tetragonal Al3Ti (#139), Si_Al defect, Al 4d site, D0_22 structure by RPBE (remark: not checked against measurements) → formation energy relative to the most stable Si site in the extreme Al-rich limit, where a native defect has zero formation energy 0.06 eV, formation energy relative to the most stable Si site in the extreme Ti-rich limit, where a native defect has zero formation energy 0.06 eV, formation energy relative to the most stable Si site, at the midpoint of the chemical potential range 0.06 eV
cubic NiAl (#221), Si_Al defect by r2SCAN (remark: not checked against measurements) → formation energy relative to the most stable Si site in the extreme Ni-rich limit, where a native defect has zero formation energy 0.00 eV, formation energy relative to the most stable Si site in the extreme Al-rich limit, where a native defect has zero formation energy 0.00 eV, formation energy relative to the most stable Si site, at the midpoint of the chemical potential range 0.00 eV
RuAl (Pm-3m), Si on Al's site by PBEsol (remark: not checked against measurements) → formation energy relative to the most stable Si site in the extreme Ru-rich limit, where a native defect has zero formation energy 0.00 eV, formation energy relative to the most stable Si site in the extreme Al-rich limit, where a native defect has zero formation energy 0.00 eV, formation energy relative to the most stable Si site, at the midpoint of the chemical potential range 0.00 eV
tetragonal Al3Zr (#139), Si_Al defect, Al on 4e sites, Al3Zr prototype (D0_23) by PBEsol (remark: not checked against measurements) → formation energy relative to the most stable Si site in the extreme Al-rich limit, where a native defect has zero formation energy 0.00 eV, formation energy relative to the most stable Si site in the extreme Zr-rich limit, where a native defect has zero formation energy 0.00 eV, formation energy relative to the most stable Si site, at the midpoint of the chemical potential range 0.00 eV